When a surface Zr atom (bonded to 6 O, and to Cl of the adsorbate; 1.5 Å below the adsorbate-free surface's top heavy atom) beside intact adsorbed SiH2Cl2 on hydroxylated m-ZrO2(-111) slab with 4.5 bridge-bonded OH per nm² of surface (coverage = 0.75/nm2) is calculated with PBEsol ΔSCF on r2SCAN+rVV10 geometries (remark: its lab check passed, but had no case like this; at best metastable, as a reacted form is lower; a bond of the surface opens; less sure for a transition metal in a compound), the ΔBE(Zr 3d5/2) vs. the substrate peak is 0.12 eV.